First-principles data

- In-Ga-Zn oxide (amorphous, 1:2:1 metal atomic ratio), In atom (bonded to 6 O; 3.80 Å from the defect) at an O vacancy (charge +2; the missing O was bonded to 1 In, 2 Ga and 1 Zn; nearest metals Ga at 2.4 Å, Zn at 2.5 Å, In at 2.5 Å, Ga at 2.8 Å and Ga at 3.6 Å): DFT-r2SCAN (remark: such values missed their lab check, which had only other elements; a learned potential made the glass) nuclear quadrupole interaction constant C_Q(¹¹⁵In) -86 MHz, η (EFG) 0.27
- In-Ga-Zn oxide (amorphous, 2:1:1 metal atomic ratio), In atom (bonded to 5 O at 2.08 to 2.19 Å) (the higher in coupling of 2 such), quenched, defect-free, sample ID 1: r2SCAN with semicore states (remark: such values missed their lab check, which had only other elements; a learned potential made the glass) nuclear quadrupole interaction constant C_Q(¹¹⁵In) -156 MHz
- In-Ga-Zn oxide (amorphous, 3:1:1 metal atomic ratio), In atom (bonded to 5 O; 3.23 Å from the defect) at an O vacancy holding one H (charge -1; as H on metal; the missing O was bonded to 2 In and 1 Zn; nearest metals Ga at 1.1 Å, Zn at 1.8 Å, Zn at 2.0 Å, In at 3.3 Å and Zn at 3.4 Å): LAK on r2SCAN geometries (remark: such values missed their lab check, which had only other elements; a learned potential made the glass; it may ionize in a larger cell; metals trap two of the electrons, and in HSE06 such forms are almost never as stable as charge +1) nuclear quadrupole interaction constant C_Q(¹¹⁵In) 171 MHz
- amorphous In-Ga oxide (In:Ga = 3:1), In atom (bonded to 5 O at 2.06 to 2.22 Å), defect-free, quenched sample 3: LAK on r2SCAN geometries (remark: such values missed their lab check, which had only other elements; a learned potential made the glass) nuclear quadrupole interaction constant C_Q(¹¹⁵In) 183 MHz
- In-Ga-Zn oxide (amorphous, 2:2:1 metal atomic ratio), In atom (bonded to 5 O at 2.07 to 2.31 Å), quenched, defect-free, sample ID 1: HSE06 on r2SCAN geometries (remark: such values missed their lab check, which had only other elements; a learned potential made the glass) nuclear quadrupole interaction constant C_Q(¹¹⁵In) -237 MHz
- amorphous In-Ga-O with In:Ga = 1:1, In atom (neighbours O at 2.13, 2.22, 2.30, 2.36, 2.36 and 2.54 Å; H at 1.95 Å; nearest metal Ga at 3.19 Å; 1.95 Å from the defect) at an O vacancy holding two H (charge 0; as two H on metals; the missing O was bonded to 1 In and 2 Ga; nearest metals Ga at 1.9 Å, Ga at 2.0 Å, In at 2.2 Å, In at 3.2 Å and Ga at 3.2 Å): HSE06 on r2SCAN geometries (remark: such values missed their lab check, which had only other elements; a learned potential made the glass) nuclear quadrupole interaction constant C_Q(¹¹⁵In) -202 MHz, η (EFG) 0.27
- low-density a-InGaZnO4 model with ρ = 4.75 g·cm⁻³, In atom (with a share of the trapped electrons; neighbours O at 2.12, 2.13, 2.25, 2.28 and 2.37 Å; nearest metal In at 2.80 Å; 2.38 Å from the defect) at an O vacancy holding one H (charge -1; as H on metal; the missing O was bonded to 2 In and 1 Zn; nearest metals In at 1.4 Å, In at 2.4 Å, Zn at 2.6 Å, Ga at 3.1 Å and In at 3.7 Å): LAK on r2SCAN geometries (remark: such values missed their lab check, which had only other elements; a learned potential made the glass; metals trap two of the electrons, and in HSE06 such forms are almost never as stable as charge +1) nuclear quadrupole interaction constant C_Q(¹¹⁵In) 212 MHz, η (EFG) 0.59
- In-Ga-Zn oxide (amorphous, 10:1:1 metal atomic ratio), In atom (bonded to 6 O; 3.60 Å from the defect) at an O vacancy holding one H (charge -1; as H on metal; the missing O was bonded to 2 In and 1 Ga; nearest metals Ga at 2.0 Å, In at 2.7 Å, In at 3.0 Å, In at 3.1 Å and In at 3.4 Å): HSE06 on r2SCAN geometries (remark: such values missed their lab check, which had only other elements; a learned potential made the glass; it may ionize in a larger cell; metals trap two of the electrons, and in HSE06 such forms are almost never as stable as charge +1; includes a lasting rearrangement of the glass) nuclear quadrupole interaction constant C_Q(¹¹⁵In) -219 MHz